{"formula": "rhombohedral LiNaN2O6", "sg": "R-3", "xc": "DFT (PBEsol)", "total (electronic + ionic) dielectric constant": 6.2}
{"formula": "Ba3CdF8", "sg": "Pm-3m", "xc": "DFT (PBEsol)", "total (electronic + ionic) dielectric constant": 9.7}